Computed values

Formula	Symmetry	System	Functional	Remark	Result
clean (110) surface of GaP	-	recoil ejection of P from the surface, T = 0 K, cell area A = 1.25 nm², E_recoil = 11.29 eV, outward and ⊥ surface, P bound to 4 substrate Ga atoms, height −2.13 Å relative to the topmost atom, single trajectory	r²SCAN molecular dynamics	-	height of the P atom above its initial position at 6.54 fs 0.54 Å; height of the P atom above its initial position at 13.72 fs 1.07 Å; height of the P atom above its initial position at 21.58 fs 1.56 Å; height of the P atom above its initial position at 30 fs 2.03 Å; height of the P atom above its initial position at 41.14 fs 2.56 Å; height of the P atom above its initial position at 52.16 fs 3.02 Å
ruthenium monosilicide (RuSi)	Pm-3m, #221	I trapped at a vacancy of Ru, I neighbouring 8 Si and 6 Ru, vacancy creation included, I from HI precursor giving off H2, Ru removed to its elemental phase	r²SCAN+rVV10 on rescaled r²SCAN geometries	not checked against measurements	energy of solution ΔE_sol (ZPE not included) 9.47 eV; heat of solution with the ZPE correction calculated in r2SCAN 9.49 eV